crystal  space group  case  method  calculated band gap E_g [eV]  experimental value
Ca2SiO4  P21/c  -  PBE0  7.3  -
C3SiV4  P6_3/mmc, hexagonal  cell parameters taken from Nb4C3Si  GGA-PBE  0.0  -
ordered In0.5Sc0.5N  P3m1, trigonal  biaxially strained by +2% in the (0001) plane, cell otherwise fixed  PBE0  3.0  -
Si4TiW2Zr  Pm, monoclinic  -  AM05  0.0  -
Ti2IrNiSi2  Pmn21  -  LDA  0.0  -
HfZr3O8  Cmmm  -  GGA-PBEsol  3.7  -
Cd6S2SeTe3  P31m, trigonal  -  HSE  1.0  -
LaCuOSe  P4/nmm  +2% biaxial strain in the (001) plane  revPBE  1.7  unstrained LaCuOSe (P4/nmm): band gap 2.8 eV (direct)